Calculated properties

Task: estimate the kinetic Monte Carlo on the mean of r2SCAN and BEEF-vdW result for O-covered Mo(110) prepared by dosing 10 L of O$_2$ at 300 K.
Answer: oxygen coverage θ$_O$ 0.65 ML

Q: What does kinetic Monte Carlo on r2SCAN (VASP) give for oxygen on a monolayer of Rh on Pt(111), after 1000 L of O2 at 250 K?
A: The oxygen coverage θ$_O$ is 0.68 ML.

Task: estimate the kinetic Monte Carlo on PET-MAD (a learned potential) result for oxygen on W(110), after 1.5 L of O2 at 200 K.
Answer: oxygen coverage θ$_O$ 0.47 ML

Task: estimate the kinetic Monte Carlo on PET-MAD (a learned potential) result for O-covered Rh(111) prepared by dosing 1000 L of O$_2$ at 250 K.
Answer: oxygen coverage θ$_O$ 0.73 ML